compound & space group & system & method & remark & result \\
\hline
N atom transfer from adsorbed CH₃N to the Al-terminated RuAl(100) surface, leaving CH₃* & - & - & r2SCAN+rVV10//rev-vdW-DF2 & the same calculation in rev-vdW-DF2 missed its lab check & ETS − EIS, with the adsorbed reactant as initial state 1.89 eV \\
the fifth transition state in the aqueous cleavage of the Si-N bond of Si(NH2)2F-NH2 (a cluster model of silicon nitride) by acid hydrolysis with H3O⁺ & - & 3 further explicit waters, etchant at 1 mol/L, associative path; at this point: 3 H transfers & ωB97M-V/SMD//B3LYP-D4 & - & WBI of the Si–N bond to the leaving group 0.43; central Si atomic charge (IAO) 1.81 e; IAO atomic charge on the departing N atom -0.75 e \\
amorphous InGaZnO_x (In/Ga/Zn molar ratio 1/1/2) & - & H atom (of a hydroxyl; nearest O at 0.995 and 1.64 Å; its O has Zn at 2.06 Å (which has 5 O), Zn at 2.12 Å (5 O), In at 2.20 Å (5 O)) at interstitial H (charge -1; as a hydroxyl; nearest metals In at 2.5 Å, In at 2.6 Å, Zn at 2.6 Å, Zn at 2.8 Å and In at 2.9 Å) & HSE06 on r2SCAN geometries & such values missed their lab check, which had only other elements; a learned potential made the glass; metals trap two of the electrons, and in HSE06 such forms are almost never as stable as charge +1 & ²H quadrupolar coupling constant (C_Q) 0.200 MHz; quadrupolar asymmetry parameter ηQ 0.06 \\
clean cubic TaN(100) in a distorted geometry & - & C atom (in C3H9Si; bonded to 3 H and Si; one of 3 alike) of reacted SiMe3(NMe2) (split into C3H9Si (on N) and C2H6N (on Ta)), coverage 0.65 per nm² & PBEsol ΔSCF on r2SCAN+rVV10 geometries & not checked against measurements; the thin slab distorts; the surface is metastable, as it has a lower form; the slab is probably too thin, so it may be 0.4 eV off; other products may be lower & C 1s binding energy plus the adsorbate-free surface's work function, minus the 1s binding energy of C bonded to 3 H and one Si in gas-phase Me3SiNMe2 -1.31 eV \\
amorphous Ga-Zn oxide (Ga:Zn = 2:1) & - & Ga atom (neighbours O at 1.81, 1.85, 1.88 and 1.88 Å; nearest metal Ga at 3.01 Å; 4.17 Å from the defect) at an O vacancy (charge +1; the missing O was bonded to 2 Ga and 1 Zn; nearest metals Ga at 1.5 Å, Zn at 2.3 Å, Ga at 2.4 Å, Ga at 3.0 Å and Ga at 3.1 Å) & LAK on r2SCAN geometries & not checked against measurements; a learned potential made the glass; the isotropic part lacks core polarization; this form is never the stable one in HSE06 & isotropic average Tr(A)/3 of the ⁶⁹Ga hyperfine tensor 45.9 MHz; ⁶⁹Ga hyperfine tensor principal component with the smallest absolute value 42.6 MHz; ⁶⁹Ga HFC tensor principal value of intermediate magnitude 43.2 MHz; gallium-69 principal hyperfine parameter A of largest magnitude 51.7 MHz \\
wurtzite AlN & P63mc & interstitial Co & r2SCAN with HSE06 band edges & a lower state may be missing & ZPL energy for hole capture by the 0 charge state 4.14 eV; Franck-Condon shift dFC for capture of a hole by a center of charge 0 1.29 eV; mean phonon energy ħω for hole capture at q = 0 59 meV; lower-bound Huang-Rhys factor for capture of a hole by the defect with charge 0 22.0; classical energy barrier for hole capture by multiphonon emission at charge 0 1.57 eV; PL band width W(300 K) for hole capture by the 0 state 0.72 eV \\
pristine Si(001)(2×1) & - & band of the bend of SiH bonded to three Si (the lower in wavenumber of 2 such; one mode per cell) at the reacting site after the step BH3(g) → BH2* + H* (at the two atoms of one dimer (bare Si and bare Si)), 2.4 nm² cell & r2SCAN+rVV10 & not checked against measurements; this method's intensities are noisy on Si and Ge, and weak ones by twofold or more; the product may have lower forms & per-cell infrared absorption intensity for light polarized normal to the surface 0.4 km/mol \\
Ta(NMe2)5 adsorbed on bare bixbyite In2O3(111) & - & coverage 0.56 per nm², intact & r2SCAN+rVV10 & not checked against measurements; partly dissociated, with a bond stretched by over 18% & adsorption energy, negative when adsorption is favourable -2.18 eV \\
zinc-blende GaP & F-43m & O on P's site next to Zn on Ga's site, net spin 0 μB at charge 0 and 1 μB at charge -1 & hybrid DFT (HSE06) & one charge is never the lowest (negative U) & configuration coordinate displacement ΔQ for the 0/-1 transition 7.05 amu^½ Å; ΔR_max between charge states 0 and -1 0.69 Å \\
Zr–O bond cleavage in ZrF₃-OZr(OH)₃ (a cluster model of ZrO₂) by F⁻ in aqueous solution & - & 3 further explicit waters, etchant at 1 mol/L, a path on which the metal first binds the new group & ωB97M-V/C-PCM//B3LYP-D4 & this method missed its lab check; includes the metal's uptake of water; the metal may hold too few waters; forms with a further bridge, which can be much lower, were left out & ΔG of the reactant complex vs. separated reactants (25 °C) -126.4 kJ/mol; free energy of the Zr–F bond-forming transition state TS1 relative to the isolated reactants at 25 °C -103.1 kJ/mol; ΔG of the intermediate vs. separated reactants (bond intact, new ligand other than H2O on the metal, 25 °C) -210.8 kJ/mol; Gibbs free energy of TS2 (Zr–O bond cleavage) relative to the separated reactants at 25 °C -129.5 kJ/mol; G_rel of the product complex (25 °C, reference: infinitely separated reactants) -154.9 kJ/mol \\
SiMe3Cl adsorbed on β-Si3N4(0001) with 6.0 NH2 and 6.0 NH per nm² & - & coverage 0.67 per nm², intact & r2SCAN+rVV10 & - & slab deformation energy 0.01 eV; ΔE_def of the adsorbate 0.01 eV; interaction energy of the deformed adsorbate and surface -0.46 eV; dispersion component of the adsorption energy from the nonlocal correlation functional -0.26 eV \\
the fourth transition state in the aqueous cleavage of the Si-O bond of Si(OH)2F-OSiH3 (a cluster model of SiO2) by water (helped by acetic acid) & - & 3 further explicit waters, etchant at 1 mol/L, associative path; at this point: Si-O breaks & ωB97M-V/SMD//B3LYP-D4 & - & WBI of the Si–O bond to the leaving group 0.23; central Si atomic charge (IAO) 1.95 e; IAO atomic charge on the departing O atom -0.86 e \\
As₂Se₃ & C2/m, monoclinic & substitutional titanium impurity at the arsenic site (Ti_As), on the 4i site with 6 Se neighbours at a mean 2.68 Å & DD-RSH-CAM & this charge state isn't settled & dNN(Ti–Se) at q = +1 2.45 Å; displacement of Ti from the lattice site in charge state +1 0.06 Å; dNN(Ti–Se) at q = 0 2.61 Å; displacement of Ti from the lattice site in charge state 0 0.14 Å; dNN(Ti–Se) at q = -2 2.54 Å; displacement of Ti from the lattice site in charge state -2 0.18 Å \\
bond scission of adsorbed CCN that gives C2* and N* on rhodium (211) & - & - & optB88-vdW//rev-vdW-DF2 & not checked against measurements & reaction energy with each species adsorbed separately -0.51 eV \\
Si-terminated ZrSi₂(021) with one Zr atom 4.6 Å below the surface replaced by O & - & axes c < a < b, O relaxes off the site & RPBE on rescaled rev-vdW-DF2 geometries & the same calculation in rev-vdW-DF2 missed its lab check on pure metals & O_Zr defect formation energy with chemical potentials from gas-phase H₂O minus H₂ for O and the elemental solid for Zr 4.48 eV \\
gaseous CCl2 & - & name: dichloromethylene & binary-encounter-Bethe (BEB) theory on Hartree-Fock orbitals with an ωB97M-V threshold & - & total electron-impact ionization cross section at the peak 7.82 Å² \\
K + Ti system (two neutral atoms in free space) & - & lowest electronic state found, head-on collision, by centre-of-mass energy & scalar-relativistic ωB97M-V & not checked against measurements & r_min at 1000 eV 0.4792 Å; r_min at 3000 eV 0.3158 Å \\
V_O near the HfO₂/Si(001) interface & - & 5.3 Å into the amorphous HfO2 from interface 1, the upper (001) face of Si against HfO2, at a site bonded to 3 Hf & hybrid DFT (HSE06) & one site in one model; one charge is only metastable; the defect moves or rebonds away from this site; not converged with the cell's size; a lower structure may be missing; this method missed its lab check; includes rebonding & vertical transition level relative to the Si valence band maximum, q = +1 → +2 0.23 eV; configuration coordinate displacement ΔQ for the +2/+1 transition 12.2 amu^½ Å \\
polar Pca2₁ ZrO₂ containing Co on 3.12% of cation sites together with compensating O-site vacancies on 1.56% of O sites & - & stress-free, one quasi-random Zr31CoO63 cell & r2SCAN+rVV10 & - & volume per cation site 33.88 Å^3; mean displacement of the anions along the polar axis from the cubic fluorite positions 0.274 Å; total spin magnetic moment per cell, from a ferromagnetic starting configuration 3 μ_B \\
2H-MoSe₂ & - & interstitial magnesium atom (Mgᵢ) & r2SCAN+rVV10 & - & dNN(Mg–Se) at q = +2 2.59 Å; dNN(Mg–Se) at q = +1 2.58 Å; dNN(Mg–Se) at q = 0 2.58 Å \\
amorphous SiO₂ with a surface OH density of 4.1 nm⁻² & - & loss peak (mostly the O-H stretch of OH bonded to Si) in the infrared difference spectrum (after less before, reacting groups only, field normal to the surface, 20 cm-1 line width) of the step O-H* + SiH3(NiPr2) → O-SiH3* + HNiPr2, 1.5 nm² cell & r2SCAN+rVV10 & such values missed their lab check in r2SCAN+rVV10; one small patch, and a learned potential made the glass; the product may have lower forms & harmonic normal-mode frequency 3850 1/cm \\
reaction of adsorbed cyclo[C(CHCH₂)CHCHCHCH] with adsorbed O to adsorbed cyclo[C(CHCH)CHCHCHCH] and OH on Ru(0001) & - & - & rev-vdW-DF2 & this method missed its lab check & transition-state energy relative to the separately adsorbed reactants 1.62 eV \\
rutile O₂Ti & - & interstitial silicon atom (Siᵢ) & r2SCAN with HSE06 band edges & a lower state may be missing; a further charge may be stable & highest stable charge q 4 e; lowest thermodynamically stable charge state 2 e \\
Si₂Ti & Fddd, orthorhombic & brittle cleavage parallel to the (101) crystallographic plane, C54 structure, axes b < a < c & DFT (r2SCAN) & this method missed its lab check; leaves out plastic flow and lattice trapping & ideally brittle (Griffith) mode I toughness, minimised over crack front orientation 1.05 MPa m^0.5; ideally brittle (Griffith) mode I toughness, maximised over crack front orientation 1.08 MPa m^0.5 \\